Calculations on NH3 attack on a GeH2(SiH3)-SiH3 cluster representing SiGe with Ge–Si bond rupture in aqueous medium (direct reaction in 1 M etchant without forming an adduct, 3 extra explicit solvent waters) with ωB97M-V/SMD//B3LYP-D4 (remark: this method missed its lab check; no saddle was found, so a constrained structure stands in for it) yield a Gibbs energy of the first transition state relative to the separated reactants (Ge-N forms and Ge-Si breaks, 25 °C) of 167.1 kJ/mol.
Calculations on the removal of one surface atom as HfF4(g) on initially bare monoclinic HfO2(-111), after replacing 6.9 O per nm² by 2 F each (1.31 nm² cell) with rev-vdW-DF2//r2SCAN+rVV10 (remark: not checked against measurements; an upper bound) yield a removal energy (at the easiest site found, with any ligands taken from the surface) of 3.94 eV.
With transition-state theory on r2SCAN+rVV10, we obtain for the reaction MoCl5 → MoCl4* + Cl* (opening one of the surface's Si-O bonds) on Si-CH3-terminated amorphous SiO2 (4.1 groups per nm²) (cell footprint 1.45 nm², gas pressure set to 10 Pa) (remark: this method missed its lab check on sticking probabilities; may include the release of crowding strain; one patch of a glass that a learned potential made; the product can fall back, so it assumes a further step that takes 1 s; the slab may have a lower form; with estimated vibrations) a log10 of the net rate per site in s⁻¹, ignoring competing reactions (150 °C) of -27.5, a log10 of the net rate per site in s⁻¹, ignoring competing reactions (250 °C) of -24.6, a log10 of the net rate per site in s⁻¹, ignoring competing reactions (350 °C) of -22.7 and a log10 of the net rate per site in s⁻¹, ignoring competing reactions (450 °C) of -21.2.
With HSE06 on r2SCAN geometries, we obtain for K_i in a-SiBCN:H (8% H) (charge state +1, averaged over cells) (remark: not checked against measurements; the glass is a bond-switching model; the guest binds to a flaw of the glass in some cells) a barrier to migrate 10 Å from its lowest site of 1.46 eV.
Calculations on Ce-doped InGaZnO4 (R3m, 11.1% of Ga sites substituted, 1.4×10²¹ cm⁻³) (crystalline, separate Ga and Zn layers, periodic dopants (q = 0), undoped r2SCAN cell, w/o SOC) with r2SCAN (remark: not checked against measurements; the band is ill-defined, so it's taken as rigid; dopant states pin the Fermi level, so the carrier count is an estimate) yield a Fermi level above the conduction band edge of 0.659 eV.
Calculations on the gas-phase dissociative electron attachment e⁻ + GeMe2Br → GeMeBr⁻ + CH3 with r2SCAN-D4//ωB97X-D3(BJ) (remark: not checked against measurements) yield a thermochemical threshold energy at 0 K of 0.47 eV.
With rev-vdW-DF2, we obtain for Al(CH3CH(CH2)CH3)2I adsorbed on Al-terminated θ-CuAl2(001) a zero-point energy change on adsorption of -0.02 eV, a net Bader charge on the adsorbate of -0.50 e, a work function change on adsorption (one adsorbate per 1.83 nm²) of 0.06 eV and a highest harmonic wavenumber of the adsorbate of 2991 cm-1.
Calculations on the reaction Ga-O + H2O → Ga-OH + H-O of one molecule with one Ga-O bond in amorphous-phase Ga2O3 (one representative bond, d(Ga–O) = 1.84 Å, forming ∠Ga–O–Ga = 99° and 129°, attacked Ga bound to 5 O, leaving O to 3 Ga) with r2SCAN+rVV10 (remark: barely checked against measurements; a learned potential made the glass; other bonds change too; probably about 0.2 eV too low, to judge by coupled cluster on molecules; the search is unsure in glasses with a metal; the attacked bond doesn't fully break) yield a transition-state energy (relative to the free gas and the empty glass) of 0.99 eV.
Calculations on the reaction O-ZnEt* + O3 → O-Zn(CH2CH2-OOOH)* (oxidant's insertion; following O-H* + ZnEt2 → O-ZnEt* + C2H6; the grafted Zn is bonded to one O and one OH of the surface) on hydroxylated (0001) surface of wurtzite-type ZnO, bearing 5.6 bridging OH groups per square nanometre (1.08 nm² surface cell) with RPBE//r2SCAN+rVV10 (remark: not checked against measurements; a higher saddle may lie on the way; a spin crossing wasn't calculated; one determinant describes ozone poorly; the polar slab has an unscreened field) yield a transition-state energy (relative to the separated reactants) of 0.08 eV and a reverse barrier of 1.47 eV.
Calculations on Te(CF3)⁺ formation from gas-phase Te(CF3)Cl (e⁻ + Te(CF3)Cl → Te(CF3)⁺ + Cl + 2e⁻) with B2GP-PLYP-D3(BJ)//ωB97X-D3(BJ) (remark: not checked against measurements) yield a thermochemical threshold energy at 0 K of 11.69 eV.
With r2SCAN+rVV10, we obtain for a Si atom (in Cl2Si; bonded to 2 Cl, and to 2 Co of the surface) of reacted SiCl4 (split into Cl2Si (on Co) and 2 × Cl (on Co)) on pristine Co(0001) (coverage = 1.19/nm2) (remark: other products may be lower) a shortest bond length Si-Cl of 2.06 Å, a longest bond length Si-Cl of 2.09 Å, a shortest bond length Si-Co (to the surface) of 2.14 Å, a longest bond length Si-Co (to the surface) of 2.35 Å and a height above the adsorbate-free surface's top heavy atom of 1.9 Å.
With ωB97M-V//r2SCAN+rVV10, we obtain for the reaction SiF4(g) → SiF3* + F* (dissociative adsorption; SiF3 goes to the C atom and F to the Si atom) at an atom of a step's edge and a top atom bonded to it (bare C and bare Si) on H-precovered 4H-SiC(0001) surface with bilayer steps, bare only where the reaction needs open sites (2.62 nm² surface cell) (remark: not checked against measurements) an adsorption energy before reaction (negative if bound) of -0.41 eV and a reaction energy (from the separated reactants to the product) of -2.76 eV.
Calculations on the Σ37 (610)[001] symmetric tilt grain boundary in rock-salt TiN with r2SCAN + Landauer transport (remark: this method missed its lab check on pure metals' clean boundaries; may not be converged) yield a specific resistance of 1.63 fΩ m², a mean electron reflection probability of 65.1 % and a Landauer conductance per area of 0.4008 ×10¹⁵ S/m².
With DD-PBE0, we obtain for interstitial F in non-crystalline In2O3 (fluoride site in the -1 state, F bound to 2 In (2.22, 2.24 Å), EF at the CB edge, ref. ½F2) (remark: a learned potential made the glass; not checked against measurements; one site in one model) a formation energy (charge -1) of -2.82 eV.
Calculations on an O atom (neighbours Ga at 1.88 Å (which has 4 O), Ga at 1.95 Å (4 O), Zn at 2.06 Å (4 O), Zn at 2.23 Å (5 O)) in a-InGaZnO4 (low density, 5.53 g/cc) (quenched sample no. 2, free of defects, convolved with a 1 eV broadening function, energies calibrated on the observed peak of ZnO) with r2SCAN with a full core hole (remark: not checked against measurements; a learned potential made the glass) yield a peak cross-section of the O K-edge absorption (1st of 2 peaks) of 1.70 Mb and a peak cross-section of the O K-edge absorption (2nd of 2 peaks) of 0.78 Mb.
With r2SCAN+rVV10, we obtain for one NH3 molecule in Si42C10O64 model of amorphous silicon oxycarbide containing 9 at.% carbon and no hydrogen (lowest-energy interstitial site of one cell, centre 2.19 Å from the nearest pristine host atom, shortest contact with the host N···Si 1.98 Å, static configuration) (remark: the glass is a bond-switching model; for the intact gas, which may also react with the glass) a harmonic wavenumber of the guest with the glass held still (highest mode) of 3520 cm-1, a harmonic wavenumber of the guest with the glass held still (2nd highest mode) of 3500 cm-1, a harmonic wavenumber of the guest with the glass held still (3rd highest mode) of 3390 cm-1, a harmonic wavenumber of the guest with the glass held still (4th highest mode) of 1620 cm-1, a harmonic wavenumber of the guest with the glass held still (5th highest mode) of 1610 cm-1 and a harmonic wavenumber of the guest with the glass held still (6th highest mode) of 1300 cm-1.
With ωB97M-V//ωB97X-D3(BJ), we obtain for gaseous Zr(OtBu)2⁻ (anion of: bis(tert-butoxo)zirconium) a ground-state spin multiplicity of 2.
With optB88-vdW//PBE0-D3(BJ), we obtain for the gas-phase reaction WOI4 → WOI3 + I (remark: not checked against measurements) a reaction enthalpy at 298 K of 145.3 kJ/mol.
Calculations on a neutral Fe atom interacting with a neutral Ir atom in vacuum (lowest electronic state found, unrestricted calculation) with scalar-relativistic r2SCAN yield a net number of unpaired spins (0.3 Å apart) of 1, a net number of unpaired spins (0.35 Å apart) of 1, a net number of unpaired spins (0.4 Å apart) of 3, a net number of unpaired spins (0.45 Å apart) of 3, a net number of unpaired spins (0.5 Å apart) of 3 and a net number of unpaired spins (0.6 Å apart) of 3.
Calculations on F diffusing interstitially in hexagonal TaN [P-62m] (F kicks out N and occupies its site en route, parallel to [001], the direction of fastest transport, in 1 bar F2, dilute-solution approximation, ignoring compound precipitation) with PBEsol + harmonic transition-state theory on rescaled r2SCAN geometries and vibrations (remark: not checked against measurements; a lower path may have been missed; beyond the dilute limit, so only a formal value) yield a log10 of the permeability in atoms/(m s) (100 °C) of -31.4, a log10 of the permeability in atoms/(m s) (400 °C) of -9.4 and a log10 of the permeability in atoms/(m s) (800 °C) of 0.9.
Calculations on interstitial B in CaF2 [Fm-3m] with r2SCAN (remark: the spin is unsure; a lower state may be missing) yield a unpaired electrons (charge +3) of 0.0, a unpaired electrons (charge +1) of 0.0, a unpaired electrons (charge 0) of 1, a unpaired electrons (charge -1) of 2, a unpaired electrons (charge -3) of 2 and a local moment on the B atom (charge 0, in its PAW sphere) of 0.38 μB.
With r2SCAN-D4/SMD//B3LYP-D4, we obtain for the aqueous cleavage of the Si-O bond of Si(CH=CH2)(OH)2-OSiH3 (a cluster model of a low-k film or a silane's monolayer) by acid hydrolysis with H3O⁺ (1 M etchant, 3 more waters treated explicitly, associative channel) (remark: this method missed its lab check; a structure keeps a stray imaginary mode; probably too high, as the hydronium must stay beside the bond) a Gibbs energy of the second transition state relative to the separated reactants (Si-O breaks and H transfer, 25 °C) of 82.1 kJ/mol.
With HSE06+D3(BJ)//r2SCAN+rVV10, we obtain for a 4-atom Cu nanocluster on the Si(100)-(2×1) surface whose dimer atoms are each terminated by one Cl (most favorable adsorption geometry found, cluster unreacted with the surface) (remark: the same calculation in r2SCAN+rVV10 missed its lab check; an atom lies within the surface; rests on an intact structure that is metastable against reacting with the surface) a binding energy per atom against isolated adatoms (positive if bound) of 0.56 eV, a binding energy per atom against free atoms (positive if bound) of 2.36 eV and an energy to split into adsorbed clusters of 2 and 2 atoms of 1.13 eV.
Calculations on the Σ3 (111)[1-10] symmetric tilt grain boundary in diamond-cubic Ge with HSE06 (remark: from thin grains and few k-points, so it can be tenths of an eV off) yield a calculated band gap of 0.71 eV, a highest occupied level relative to the bulk valence band maximum of -0.01 eV and a lowest empty level relative to the bulk conduction band minimum of 0.01 eV.